Within r2SCAN+U, a neutral vacancy on the Sr sublattice in double perovskite Sr2CrSbO6 [C2/m] (Sr-rich regime) is found to have an E_form of 8.52 eV. Within r2SCAN+U, orthorhombic Bi2FeSbO8 [Cmmm] is found to have a Bi magnetic moment of -0.04 μ_B and a Fe magnetic moment of 3.92 μ_B. A dilute Al impurity in m-Ni4B3 was studied in DFT-r2SCAN (remark: it replaces Ni; with a chemical potential of -0.48 eV for the replaced atom), where its solution energy relative to the elemental solute equals -0.18 eV. A (110) slab of orthorhombic MgB4O7 [Cmcm] (BO-terminated, with 3 O beneath, from the bulk band edges) was studied in DFT-r2SCAN, where its ionization potential (IP) equals 6.98 eV.